{"formula": "amorphous 10:1:1 indium-gallium-zinc oxide", "case": "O atom (bonded to 1 In, 1 Ga and 1 Zn at 1.84 to 2.14 Å), quenched structure 5, no defects", "xc": "LAK on r2SCAN geometries", "remark": "such values missed their lab check; a learned potential made the glass; the sign means little, as η is near 1", "¹⁷O quadrupolar coupling constant C_Q [MHz]": 3.46}
{"formula": "a-Ga-Zn-O (cation ratio Ga:Zn = 5:1)", "case": "O atom (bonded to 3 Ga; 3.75 Å from the defect) at an O vacancy holding two H (charge 0; as two H on metals; the missing O was bonded to 3 Ga; nearest metals Ga at 1.7 Å, Ga at 1.9 Å, Ga at 2.1 Å, Zn at 2.9 Å and Ga at 3.0 Å)", "xc": "r2SCAN", "remark": "such values missed their lab check; a learned potential made the glass", "¹⁷O quadrupolar coupling constant C_Q [MHz]": 5.24, "electric-field-gradient (EFG) asymmetry η": 0.55}
{"formula": "amorphous 3:2:1 indium-gallium-zinc oxide", "case": "O atom (bonded to 2 In and 1 Ga; 1.71 Å from the defect) at interstitial H (charge +1; as a hydroxyl; nearest metals In at 2.4 Å, In at 2.6 Å, Ga at 3.0 Å, In at 3.1 Å and In at 3.3 Å)", "xc": "LAK on r2SCAN geometries", "remark": "such values missed their lab check; a learned potential made the glass", "¹⁷O quadrupolar coupling constant C_Q [MHz]": 1.38}
{"formula": "a-In-Zn-O (cation ratio In:Zn = 5:1)", "case": "O atom (bonded to 4 In; 3.45 Å from the defect) at interstitial H (charge -1; as a hydroxyl; nearest metals Zn at 2.5 Å, In at 2.6 Å, In at 2.6 Å, In at 2.7 Å and In at 3.1 Å)", "xc": "LAK on r2SCAN geometries", "remark": "such values missed their lab check; a learned potential made the glass; it may ionize in a larger cell; metals trap two of the electrons, and in HSE06 such forms are almost never as stable as charge +1; includes a lasting rearrangement of the glass", "¹⁷O quadrupolar coupling constant C_Q [MHz]": 2.22}
{"formula": "amorphous In-Ga oxide (In:Ga = 1:5)", "case": "O atom (bonded to 3 Ga at 1.86 to 1.95 Å) (the higher in coupling of 2 such), defect-free, quenched sample 7", "xc": "r2SCAN with semicore states", "remark": "such values missed their lab check; a learned potential made the glass", "¹⁷O quadrupolar coupling constant C_Q [MHz]": 5.38}
{"formula": "amorphous In-Zn oxide (In:Zn = 1:1)", "case": "O atom (bonded to 4 In; 3.17 Å from the defect) at an O vacancy holding one H (charge +1; as H on metal; the missing O was bonded to 3 In and 1 Zn; nearest metals Zn at 1.8 Å, In at 2.2 Å, In at 2.3 Å, In at 2.8 Å and In at 2.9 Å)", "xc": "HSE06 on r2SCAN geometries", "remark": "such values missed their lab check; a learned potential made the glass", "¹⁷O quadrupolar coupling constant C_Q [MHz]": -3.61}
{"formula": "amorphous 2:1:3 indium-gallium-zinc oxide", "case": "O atom (bonded to 2 In, 1 Ga and 1 Zn; 2.22 Å from the defect) at interstitial H (charge +1; as a hydroxyl; nearest metals Zn at 2.4 Å, In at 2.5 Å, Zn at 2.7 Å, In at 2.7 Å and Ga at 3.0 Å)", "xc": "LAK on r2SCAN geometries", "remark": "such values missed their lab check; a learned potential made the glass; includes a lasting rearrangement of the glass", "¹⁷O quadrupolar coupling constant C_Q [MHz]": -3.52}
{"formula": "amorphous 5:1:6 indium-gallium-zinc oxide", "case": "O atom (bonded to 2 In and 1 Zn at 1.95 to 2.11 Å), quenched structure 6, no defects", "xc": "r2SCAN with semicore states", "remark": "such values missed their lab check; a learned potential made the glass", "¹⁷O quadrupolar coupling constant C_Q [MHz]": -5.06}
{"formula": "a-In-Zn-O (cation ratio In:Zn = 1:5)", "case": "O atom (bonded to 1 In and 2 Zn at 1.97 to 2.08 Å), quenched structure 6, no defects", "xc": "r2SCAN with semicore states", "remark": "such values missed their lab check; a learned potential made the glass", "¹⁷O quadrupolar coupling constant C_Q [MHz]": 3.01}
{"formula": "amorphous 1:4:1 indium-gallium-zinc oxide", "case": "O atom (bonded to 1 In, 1 Ga and 1 Zn; 2.57 Å from the defect) at interstitial H (charge +1; as a hydroxyl; nearest metals Ga at 2.4 Å, Ga at 2.6 Å, In at 2.6 Å, Zn at 2.8 Å and In at 3.3 Å)", "xc": "LAK on r2SCAN geometries", "remark": "such values missed their lab check; a learned potential made the glass; includes a lasting rearrangement of the glass", "¹⁷O quadrupolar coupling constant C_Q [MHz]": -4.07}
{"formula": "InGaZnO₄ (amorphous, quench rate = 3 K/ps)", "case": "O atom (bonded to 2 Ga and 1 Zn; 3.33 Å from the defect) at interstitial H (charge +1; as a hydroxyl; nearest metals Ga at 2.4 Å, Zn at 2.5 Å, In at 2.6 Å, In at 3.1 Å and Zn at 3.1 Å)", "xc": "HSE06 on r2SCAN geometries", "remark": "such values missed their lab check; a learned potential made the glass", "¹⁷O quadrupolar coupling constant C_Q [MHz]": 5.21}
{"formula": "a-In-Ga-O (cation ratio In:Ga = 2:1)", "case": "O atom (bonded to 3 In; 3.00 Å from the defect) at interstitial H (charge +1; as a hydroxyl; nearest metals In at 2.6 Å, Ga at 2.6 Å, In at 2.7 Å, In at 2.8 Å and In at 3.5 Å)", "xc": "LAK on r2SCAN geometries", "remark": "such values missed their lab check; a learned potential made the glass", "¹⁷O quadrupolar coupling constant C_Q [MHz]": 2.42}
{"formula": "In₂O₃ (amorphous)", "case": "O atom (bonded to 4 In at 2.10 to 2.48 Å), quenched structure 5, no defects", "xc": "r2SCAN with semicore states", "remark": "such values missed their lab check; a learned potential made the glass", "¹⁷O quadrupolar coupling constant C_Q [MHz]": -2.96}
{"formula": "amorphous 1:1:2 indium-gallium-zinc oxide", "case": "O atom (bonded to 1 In, 1 Ga and 2 Zn; 2.82 Å from the defect) at an O vacancy holding two H (charge +2; as one H on metal and a hydroxyl; the missing O was bonded to 2 In and 2 Zn; nearest metals Zn at 1.9 Å, In at 2.2 Å, In at 2.5 Å, Zn at 2.6 Å and Ga at 3.3 Å)", "xc": "HSE06 on r2SCAN geometries", "remark": "such values missed their lab check; a learned potential made the glass; the sign means little, as η is near 1", "¹⁷O quadrupolar coupling constant C_Q [MHz]": 1.70}
{"formula": "amorphous 2:3:1 indium-gallium-zinc oxide", "case": "O atom (bonded to 2 Ga; 3.08 Å from the defect) at an O vacancy (charge +2; the missing O was bonded to 2 In, 1 Ga and 1 Zn; nearest metals In at 2.3 Å, Zn at 2.3 Å, In at 2.9 Å, Ga at 2.9 Å and Ga at 3.4 Å)", "xc": "LAK on r2SCAN geometries", "remark": "such values missed their lab check; a learned potential made the glass", "¹⁷O quadrupolar coupling constant C_Q [MHz]": -5.74}
{"formula": "amorphous 1:2:1 indium-gallium-zinc oxide", "case": "O atom (bonded to 2 Ga and 1 Zn; 2.82 Å from the defect) at interstitial H (charge -1; as a hydroxyl; nearest metals Ga at 2.2 Å, Zn at 2.4 Å, Zn at 2.5 Å, Ga at 2.5 Å and Zn at 2.6 Å)", "xc": "LAK on r2SCAN geometries", "remark": "such values missed their lab check; a learned potential made the glass; metals trap two of the electrons, and in HSE06 such forms are almost never as stable as charge +1; includes a lasting rearrangement of the glass", "¹⁷O quadrupolar coupling constant C_Q [MHz]": 5.19}